Simulation summary

compound & symmetry & system & theory & remark & isotropic component of the ¹⁷⁷Hf hyperfine tensor [MHz] & dipolar ¹⁷⁷Hf hyperfine coupling constant T (A∥ = a$_{iso}$ + 2T) [MHz] \\
\hline
monoclinic HfO$_2$ & P2$_1$/c, monoclinic & lanthanum-copper pair (La$_\text{Hf}$–Cu$_\text{i}$), charge +1, spin 1/2, about C1 symmetry, nucleus: Hf with 7 O at 2.05 to 2.23 Å and 1 Cu at 2.56 Å, 2.56 Å from the atom with the most spin & r2SCAN on HSE06 geometries & hardly checked against measurements for such a metal; the isotropic part lacks core polarization & -6.12 & -0.30 \\
HfZrO$_4$ & Pc, monoclinic & substitutional yttrium on the hafnium site (YHf), polar orthorhombic phase, Hf and Zr in alternate (001) planes, charge 0, spin 1/2, about C1 symmetry, nucleus: Hf with 7 O at 2.09 to 2.21 Å, 2.13 Å from the atom with the most spin & r2SCAN on HSE06 geometries & a lower, rearranged state exists; the defect's images may have set the spin's place; the isotropic part lacks core polarization & -17.1 & -0.52 \\